DFT results

crystal; space group; case; theory; remark; work function φ [eV]
Mo₂AsS₂(0 1 0) surface; P2₁/m; 9.5 Å thick; PBEsol; -; 4.63
Zr2AlC; R-3m; (11-20) surface, 8.2 Å film; HSE06; -; 2.96
RuRh5Al6; Immm; (001) surface, 6.3 Å film; HSE06; doubtful; 4.66
SmCoSb₂(1 0 0) surface; P4/nmm; 4.3 Å thick; PBEsol; -; 4.11
LaPtGe₃(1 0 0) surface; I4mm; 9.0 Å thick; WC; -; 3.90
TiNbSi; P-62m; (10-10) surface, 11.7 Å film; HISS+SOC; -; 4.01
Ni₃Fe(1 0 0) surface; P4/nmm; 3.7 Å thick; r2SCAN+rVV10; -; 4.19
RhPt₃In; -; (001) thin film, t_film ≈ 8 Å, surface ∥ parent {110}_tet; HSE06; doubtful: this k-mesh is coarse for a metal; 5.04